Calculated properties

## Ba7PtAu4 [Cm]
r²SCAN results
computed E_g: 0.00 eV

## K4TlNp3Se8 [R-3m]
HSE results
computed E_g: 0.00 eV

## weberite-type Y3TaO7 [C2221]
HSE results
computed E_g: 5.18 eV

## UH12C8O6 [P-1]
HSE results
computed E_g: 4.46 eV

## CoTiS2 [Pnma]
HSE results
computed E_g: 0.82 eV

## C26H34N8NiO6S2 [P-1]
r2SCAN+rVV10 results
computed E_g: 1.57 eV

## AgAuGa2Te4 [I-4]
r2SCAN+rVV10 results
computed E_g: 0.29 eV

## V5Mo4Ru [P4/mmm]
r²SCAN results
computed E_g: 0.00 eV